[r2SCAN+rVV10] MgI2 on MoSTe: E_b = 12.4 meV/Å^2, d_int = 3.96 Å, interface dipole energy = -0.0670 eV
[r2SCAN+rVV10] XeIF7(001)/Lu2O3(100) junction: work of separation per unit area = 1.21 J/m², shortest film–substrate distance = 2.09 Å, interface dipole potential = 2.53 eV
[r2SCAN+rVV10] ThNi2(0001)/SrMg2N2(0001) junction (remark: this method failed a lab check: work of separation): work of separation per unit area = 2.03 J/m²
[r2SCAN+rVV10 with HSE06 band edges] ZnSnAs2(110) on top of Ge(110): valence-band offset (ZnSnAs2 minus Ge) = -0.454 eV, conduction-band offset (ZnSnAs2 minus Ge) = -0.482 eV
[r2SCAN+rVV10 with HSE06 band edges] bilayer with CaI2 on top of PtTeSe (remark: this method failed a lab check: barrier for holes): valence-band offset (PtTeSe minus CaI2) = 1.47 eV
[DFT (r2SCAN)] TaNiSi (space group Pnma): cell volume per atom = 13 Å^3/atom
[r2SCAN+rVV10] CuGaSe2(101)/rhombohedral Al2O3(01-12) junction: work of separation per unit area = 0.468 J/m², shortest film–substrate distance = 1.99 Å, interface dipole potential = 0.484 eV
[r2SCAN+rVV10 with HSE06 band edges] BaAgSb(10-10) on top of GaSb(110): valence-band offset (BaAgSb minus GaSb) = 0.509 eV, conduction-band offset (BaAgSb minus GaSb) = 0.250 eV